Simulation summary

With HSE06, we obtain for BiSr4Te2Br (I4/mmm, No. 139) a formation energy of -1.76 eV/atom.
With SG4, we obtain for NbTi5C3N3 (P3m1, No. 156) a formation energy of -1.33 eV/atom.
Calculations on YOI (R-3m) with LDA yield a formation energy of -3.33 eV/atom.
Calculations on Ga4CuNi2 (I4/mmm, No. 139) with LDA yield a formation energy of -0.26 eV/atom.
Calculations on Ti4C3 (C2/m, No. 12) with r²SCAN+SOC yield a formation energy of -0.89 eV/atom.
With HSE06, we obtain for BaPtAs (P-6m2) a formation energy of -1.13 eV/atom.
With PBEsol, we obtain for ordered MgSn0.75Ge0.25P2 (P1, No. 1) (remark: doubtful: two programs disagree under PBEsol) a formation energy of -0.29 eV/atom.
With r2SCAN, we obtain for Ga4InNAs4 (R3m, No. 160) a formation energy of -0.34 eV/atom.
Calculations on GeRu2O6 (P-31m, No. 162) with PBEsol yield a formation energy of -1.18 eV/atom.
Calculations on LuPd (Cmcm) with AM05 yield a formation energy of -0.87 eV/atom.
Calculations on AuK2H5 (I4mm, No. 107) with HSE06 yield a formation energy of -0.16 eV/atom.
With optB88-vdW, we obtain for Cd4CaSe4Te (Cm, No. 8) a formation energy of -0.79 eV/atom.
With r²SCAN+D3(BJ)-ATM, we obtain for aluminium niobate (F-43m, No. 216) a formation energy of -2.95 eV/atom.
With PBEsol, we obtain for LaIrGe (I41md) a formation energy of -0.81 eV/atom.
Calculations on TiSc2O (Cmmm, No. 65) with r²SCAN+rVV10 yield a formation energy of -1.54 eV/atom.
With PET-OMat-S (machine-learned potential), we obtain for Pt8Zr (I4/mmm, No. 139) a formation energy of -0.52 eV/atom.